Computed values

r²SCAN predicts that Sb_In in B1 InAs (substitution level 1/27) has a cell parameter a of 5.689 Å, a mean distance between the dopant and its 6 nearest neighbours of 2.839 Å and a relative change in volume per atom of 0.213 %.
PET-OMat-S (machine-learned potential) gives the (110) surface of Ag6ZnSn2 (space group Immm) (11.4 Å film) an E_surf of 0.37 J m⁻².
optB88-vdW predicts that a thin (100)-oriented layer of AgCu4Al2 (≈8-Å-thick layer with the outermost Ag substituted by Ni, indices in the ordered crystal's lattice basis) has a density of states N(E) averaged over approximately EF ± 0.2 eV of 0.344 states/eV per atom.
LDA predicts that a nanosheet of LaGeI (space group P-3m1, no. 164) (number of layers: 2) (remark: doubtful) has a density of states N(E) averaged over approximately EF ± 0.2 eV of 0.298 states/eV per atom.
LDA gives P substituting for S (next to 1 Mg and 3 Mn) in Mg2CrMn3S8 (space group R-3m) (1 in 16) (remark: doubtful: it includes the strain energy of another functional's geometry) a substitution energy of -1.10 eV.
r2SCAN+D3(BJ)-ATM predicts that a (11-20)-oriented surface of Cd3Hg2SeTe4 (space group R3m, no. 160) (4.5 Å thin film) has an E_surf of 0.27 J m⁻².
PBEsol predicts that a thin (100)-oriented layer of LaIr2Al2 (≈8-Å-thick layer with the outermost Al substituted by Ga, indices in the ordered crystal's lattice basis) has a density of states N(E) averaged over approximately EF ± 0.2 eV of 0.553 states/eV per atom.
r²SCAN predicts that WNiP (space group P-62m, no. 189) has a mean atomic volume of 12.2 Å³/atom.
HSE06+D3(BJ) gives a nanosheet of HfPtSe3Te (space group Cm, no. 8) (1L) (remark: doubtful: it includes the strain energy of another functional's geometry) a heat of formation of -0.67 eV/atom.
HSE06 gives a thin (0001)-oriented layer of Ti2VMo2 (≈14-Å-thick layer with the outermost Ti substituted by Hf, indices in the ordered crystal's lattice basis) a computed energy gap of 0.00 eV.
PBEsol predicts that the (001) surface of CrNi2 (space group I4/mmm) (10.7 Å film) has a vacuum work function of 4.58 eV.
r2SCAN+SOC gives La_Y (next to 7 Pd) in Y4Pd3Cu (space group Pmm2, no. 25) (substitution level 1/16) (remark: doubtful: it includes the strain energy of another functional's geometry) a substitution energy of 0.25 eV.
HSE12 gives Se_Sb in a sheet of GeSbTe3 (substitution level 1/8) a density of states N(E) averaged over approximately EF ± 0.4 eV of 0.353 states/eV per atom.
r²SCAN gives Ge_Nb in cubic BaNbO3 (x_Ge = 7.14%) a density of states N(E) averaged over approximately EF ± 0.4 eV of 0.245 states/eV per atom.
r2SCAN+SOC gives a (001)-oriented surface of Pt4AuSn (space group P21/m, no. 11) (13.8 Å thin film) a vacuum work function of 5.08 eV.
r2SCAN+rVV10 gives Ni_W in BaWO4 (space group C2/c, no. 15) (substitution level 1/4) a cell spin magnetic moment of 4 μB and a largest atomic spin magnetic moment of 1.540 μB.
r²SCAN predicts that a (11-20)-oriented surface of Ba2Pt6SiAs (space group R-3m, no. 166) (6.7 Å thin film) has an E_surf of 0.91 J m⁻².
r²SCAN gives the (100) surface of La6AgIn5 (space group Cmmm) (8.2 Å film) an E_surf of 0.83 J m⁻².
r²SCAN gives a neutral Ta vacancy (next to 4 Fe, 4 Nb and 6 Ta) in Ta3Nb2Fe (space group Cmmm) (24-atom cell) a density of states N(E) averaged over approximately EF ± 0.4 eV of 1.100 states/eV per atom, a degree of spin polarisation around EF of -0.21 %, a cell spin magnetic moment of 4.048 μB and a largest atomic spin magnetic moment of 2.317 μB.
MS0 gives Y2Ga3Al3 (space group R-3m, no. 166) (remark: doubtful: it includes the strain energy of another functional's geometry) a heat of formation of -0.51 eV/atom.
PET-OMAD-S (machine-learned potential) predicts that WPd7Pt (space group Imm2, no. 44) has an incompressibility of 219 GPa.
LDA predicts that a nanosheet of Mo3VSe7Te (space group Cm, no. 8) (1L) (remark: doubtful: it includes the strain energy of another functional's geometry) has a heat of formation of -0.56 eV/atom.
HISS predicts that Ir substituting for Ti in TiO2-II (space group Pbcn) (1 in 8) has a computed energy gap between occupied and unoccupied states of 2.414 eV, a cell spin magnetic moment of 1 μB and a largest atomic spin magnetic moment of 0.615 μB.
r²SCAN predicts that a (100)-oriented surface of UFe2Si2 (space group I4/mmm, no. 139) (3.9 Å thin film) (remark: doubtful) has a density of states N(E) averaged over approximately EF ± 0.2 eV of 0.500 states/eV per atom, a degree of spin polarisation around EF of -33.71 % and a largest atomic spin magnetic moment of 2.156 μB.
r2SCAN+SOC predicts that I_Br (site 1 of 8) in RbBr4 (space group P1, no. 1) (substitution level 1/24) has a substitution energy of 0.21 eV.
HSE06 predicts that v_Ge^0 in V7Ge (space group I4/mmm, no. 139) (Ge-rich case, periodic cell with 32 atoms) (remark: doubtful: it includes the strain energy of another functional's geometry) has an energy of formation of 4.71 eV.
r²SCAN gives Y substituting for Zr (site 1 of 4) in Zr5Te6 (space group P-3m1) (1 in 15) a cell parameter a of 11.93 Å, a c-axis length of 7.104 Å, a mean distance between the dopant and its 6 nearest neighbours of 3.062 Å and a relative change in volume per atom of 1.204 %.
LAK gives TaTiMoAl8Ni (space group P3m1, no. 156) (remark: doubtful: it includes the strain energy of another functional's geometry) a heat of formation of -0.33 eV/atom.
r²SCAN predicts that S_Pd^0 in VPdS2 (space group P-6m2, no. 187) (calculated in a cell of 36 atoms) has a mean radial shift ⟨Δr⟩ of the defect's first neighbours (negative if inward) of 0.059 Å and a max. displacement of host atoms of 0.266 Å.
HSE06 predicts that the (100) surface of CuIn (space group I4/m) (9.4 Å film) (remark: doubtful: it includes the strain energy of another functional's geometry) has an E_surf of 0.81 J m⁻².
GLLB-SC predicts that P_Sb^0 (next to 4 Ga) in InGa7P6Sb2 (space group Pm, no. 6) (calculated in a cell of 32 atoms) has a computed max. energy gap near EF of 1.032 eV and a computed energy gap between occupied and unoccupied states of 1.032 eV.
optB88-vdW gives SrCuBi (space group Cmcm, no. 63) a computed energy gap of 0.00 eV.